ZrMoSi2 (Pmm2) by DFT (PBEsol) → theoretical band gap 0.00 eV
alpha-GeTe by WC → theoretical band gap 0.39 eV; vs expt.: optical gap 0.5 eV
Be2HgZnSe4 (Cm), +1.8% shear strain between [100] and [010] by DFT-LDA → theoretical band gap 0.94 eV
YAgSSe (Cmm2), +1.5% uniaxial strain along [010] by r2SCANh → theoretical band gap 1.88 eV
Al2PSb (R3m), -1.5% biaxial strain in the (10-10) plane by PBEsol+D3(BJ) → theoretical band gap 0.30 eV
KLi2F3 (Immm), -0.8% biaxial strain in the (010) plane by hybrid DFT (HSE06) → theoretical band gap 9.43 eV
Ba3In4O9 (R-3), on the lattice of Ba3Sc4O9 by DD-r2SCANH → theoretical band gap 4.51 eV
MgZn2F6 (P-31m), at 8 GPa by hybrid DFT (HSE06) → theoretical band gap 7.23 eV